{"compound": "Co2Y2La", "space_group": "R-3m", "method": "GGA-PBEsol", "D_calc [g cm⁻³]": 5.93, "electronic density of states at the Fermi level N(EF) [per eV per atom]": 1.37}
{"compound": "clinopyroxene-type VLiO3", "method": "r²SCAN", "D_calc [g cm⁻³]": 3.03, "ΔE vs. competing phases [meV per atom]": -4, "E_coh [eV/atom]": 5.48, "observed": "density 3.0005 g/cm³ (monoclinic)"}